GGA-PBEsol gives monoclinic ordered MgTe0.75Se0.25 (Cm) an average distance from Te to its 4 nearest neighbors of 2.775 Å and an average distance from Se to its 4 nearest neighbors of 2.619 Å.